{"formula": "non-crystalline In-Ga oxide of metal composition In:Ga = 2:1", "case": "48 In atoms, defect-free, melt-quenched sample 7", "xc": "r2SCAN with semicore states", "remark": "such values missed their lab check, which had only other elements; a learned potential made the glass", "avg. ¹¹⁵In QCC magnitude (C_Q, all sites) [MHz]": 224, "mean absolute value of C_Q (e²qQ/h) for ¹¹⁵In in the 13 InO5 polyhedra [MHz]": 219, "mean absolute value of C_Q (e²qQ/h) for ¹¹⁵In in the 32 InO6 polyhedra [MHz]": 231}
{"formula": "amorphous InGaZnO_x (In/Ga/Zn molar ratio 3/2/1)", "case": "defects: none", "xc": "r2SCAN with semicore states", "remark": "such values missed their lab check, which had only other elements; a learned potential made the glass", "site- and sample-averaged magnitude of the quadrupolar coupling C_Q for ¹¹⁵In (8 quenched samples) [MHz]": 223, "¹¹⁵In NMR quadrupolar coupling C_Q (mean absolute value, minimum over 8 melt-quench models) [MHz]": 206, "mean absolute ¹¹⁵In quadrupolar coupling constant C_Q (maximum of 8 quenched samples) [MHz]": 240, "1σ dispersion of the mean absolute C_Q(¹¹⁵In) over 8 quenched samples [MHz]": 13}